Simulation summary

formula  system  method  remark  result
unsupported 4-cation-layer (101) slab cleaved from ferroelectric o-ZrO2 (Pca21)  polar axis along c, 1×2 supercell, 1 O²⁻ transferred from the negative to the positive surface per 74 Å²  r2SCAN+rVV10  not checked against measurements; the bare film is only metastable; it may have no barrier to the lower form; only metastable  energy change ΔE on adding charges to the faces of the bare film, per pair (negative if exothermic) -0.506 eV; shift in bulk-based ionization potential from the bare-slab value (averaged over both surfaces) 0.53 eV
unsupported 6-cation-layer (010) slab cleaved from ferroelectric o-Hf0.5Zr0.5O2 (Pca21)  polar c axis, alternating Hf and Zr planes, 1 O adsorbed as peroxide on each surface per 27 Å² cell  PBEsol on r2SCAN+rVV10 geometries  not checked against measurements; the bare film is only metastable  oxygen adsorption energy E_ads per adatom in the peroxo configuration, with respect to the clean film and O2 (exothermic if negative) 0.094 eV
unsupported 6-cation-layer (010) slab cleaved from ferroelectric o-HfO2 (Pca21)  polar axis along c, each face with 1 × (2 N substituted for 3 O) per 26 Å² surface cell  r2SCAN+rVV10  not checked against measurements; the bare film is only metastable  ΔE_rxn for the bare film reacting with NH3 to release H2O, per 3 O exchanged for 2 N (negative = exothermic) 5.198 eV; shift in bulk-based ionization potential from the bare-slab value (averaged over both surfaces) -0.29 eV